DFT results

Y6N5F (C2/m), -2% biaxial strain in the (001) plane by PET-MAD-S 1.6 (machine-learned potential) -> cell volume per atom 14 Å^3/atom
tetragonal Ta2V2Si4As3P (I4mm) by PET-OMat-S (machine-learned potential) -> cell volume per atom 15 Å^3/atom